crystal	system	functional	remark	result
non-crystalline In–Ga–Zn oxide with [In]:[Ga]:[Zn] = 4:2:3	O atom (bonded to 2 In and 1 Zn; 2.64 Å from the defect) at interstitial H (charge -1; as H on metal; nearest metals Zn at 1.8 Å, In at 1.9 Å, Zn at 3.0 Å, Zn at 3.1 Å and In at 3.2 Å)	DFT (r2SCAN)	such values missed their lab check; a learned potential made the glass; usually not the lowest form at this charge	quadrupole coupling C_Q of ¹⁷O 4.88 MHz; field-gradient asymmetry η 0.44
amorphous InGaZnO₄ (a-InGaZnO₄)	O atom (bonded to 1 In, 1 Ga and 1 Zn; 3.51 Å from the defect) at an O vacancy (charge 0; the missing O was bonded to 1 In and 3 Zn; nearest metals In at 1.5 Å, Zn at 2.0 Å, Zn at 2.1 Å, Zn at 2.2 Å and Ga at 3.9 Å)	HSE06 on r2SCAN geometries	such values missed their lab check; a learned potential made the glass	quadrupole coupling C_Q of ¹⁷O 6.11 MHz